[r2SCAN+rVV10 shifted to the HSE06 gap] Rb2ReI2Br4 (I4/m): refractive index at 589 nm (across c) = 2.13, refractive index at 589 nm (along c) = 2.30
[DFT (r2SCAN)] T-50 B: permittivity at 633 nm (ε1) = 0.03, permittivity at 633 nm (ε2) = 3.5
[DFT (r2SCAN)] EuHBr (P4/nmm): electrons per atom (filled shells, Eu 5d) = 1.2, band centre from the valence band top (filled shells, Eu 5d) = -4.63 eV, electrons per atom (filled shells, Eu 4f) = 7.0, band centre from the valence band top (filled shells, Eu 4f) = -0.12 eV, electrons per atom (filled shells, H 1s) = 1.2, band centre from the valence band top (filled shells, H 1s) = -4.03 eV
[r2SCAN+U] Ce3NbO6Cl3 (P6_3/m) (remark: metallic, and in good metals electrons carry most of the heat): bulk over shear modulus = 1.92, longitudinal sound speed = 5.37 km/s, transverse sound speed = 2.97 km/s, mean sound speed = 3.31 km/s, Debye temperature = 396 K, minimum lattice thermal conductivity = 1.0 W/(m K)